Calculated properties

When the thulium silver selenide TmAgSe2 (space group P2_12_12_1, orthorhombic) is calculated with r2SCAN, the elastic constant (C11) is 84.2 GPa, the elastic constant (C12) is 39.9 GPa, the elastic constant (C13) is 46.0 GPa, the elastic constant (C22) is 86.0 GPa, the elastic constant (C23) is 50.7 GPa and the elastic constant (C33) is 103 GPa. We ran r2SCAN on W2O3(PO4)2 (space group Pnma, orthorhombic) and found that its elastic constant (C44) is 23.2 GPa, its elastic constant (C55) is 39.8 GPa and its elastic constant (C66) is 34.3 GPa. We ran r2SCAN on CoInTiS3 (space group P21/m) and found that its elastic constant (C44) is 29.0 GPa, its elastic constant (C55) is 23.3 GPa, its elastic constant (C66) is 12.7 GPa, its elastic constant (C15) is 7.6 GPa, its elastic constant (C25) is 0.4 GPa and its elastic constant (C35) is 26.6 GPa. When Rb8Sb2Se (space group Immm, orthorhombic) is calculated with r²SCAN+rVV10, the elastic constant (C44) is 6.6 GPa, the elastic constant (C55) is 5.6 GPa and the elastic constant (C66) is 10.8 GPa. We ran r2SCAN on Ti3V2Al3 (space group Immm) and found that its elastic constant (C11) is 144 GPa, its elastic constant (C12) is 113 GPa, its elastic constant (C13) is 98.8 GPa, its elastic constant (C22) is 243 GPa, its elastic constant (C23) is 16.1 GPa and its elastic constant (C33) is 224 GPa. When C7H7NO3S (space group P-1, triclinic) is calculated with r²SCAN+rVV10, the elastic constant (C24) is -1.0 GPa, the elastic constant (C25) is 5.6 GPa, the elastic constant (C26) is 0.2 GPa, the elastic constant (C34) is 4.3 GPa, the elastic constant (C35) is 4.8 GPa and the elastic constant (C36) is 3.8 GPa. We ran r2SCAN on the barium zinc ruthenium oxide Ba6ZnRu2O12 (space group C2/m, monoclinic) and found that its elastic constant (C11) is 162 GPa, its elastic constant (C12) is 47.2 GPa, its elastic constant (C13) is 76.5 GPa, its elastic constant (C22) is 168 GPa, its elastic constant (C23) is 76.2 GPa and its elastic constant (C33) is 182 GPa. When the Pd-Ag-Au compound Pd2Ag3Au4 (space group C2/m, monoclinic) is calculated with r2SCAN, the elastic constant (C44) is 48.7 GPa, the elastic constant (C55) is 31.2 GPa, the elastic constant (C66) is 51.4 GPa, the elastic constant (C15) is 15.9 GPa, the elastic constant (C25) is -3.0 GPa and the elastic constant (C35) is -12.1 GPa.